DFT results

compound	symmetry	functional	real dielectric function ε_1(633 nm)	ε_2 at 633 nm
Sc5Au2Si2 (scandium gold silicide)	Cmce	DFT-r2SCAN	-0.31	16